First-principles data

SnClF (Pnma); BSE on r2SCAN; Cl K-edge linear dichroism 0.25 Mb; BSE depth of the lowest-energy Cl K-edge XAS peak below the CBM 0.4 eV
DyICl2 (C2/m); BSE on r2SCAN; Cl K-edge linear dichroism 0.08 Mb; BSE depth of the lowest-energy Cl K-edge XAS peak below the CBM 1.5 eV
Rb2PtCl2F4 (I4/mmm); BSE on r2SCAN; Cl K-edge linear dichroism 0.60 Mb; BSE depth of the lowest-energy Cl K-edge XAS peak below the CBM 3.1 eV
PdS2Cl6 (P-1); BSE on r2SCAN; Cl K-edge linear dichroism 1.12 Mb; BSE depth of the lowest-energy Cl K-edge XAS peak below the CBM 2.5 eV
WCl4 (C2/m); BSE on r2SCAN; Cl K-edge linear dichroism 0.28 Mb; BSE depth of the lowest-energy Cl K-edge XAS peak below the CBM 1.7 eV
paralaurionite (lead chloride hydroxide); BSE on r2SCAN; Cl K-edge linear dichroism 0.14 Mb; BSE depth of the lowest-energy Cl K-edge XAS peak below the CBM -0.3 eV
NaCl·H2O (Pmma); BSE on r2SCAN; Cl K-edge linear dichroism 0.15 Mb; BSE depth of the lowest-energy Cl K-edge XAS peak below the CBM -1.3 eV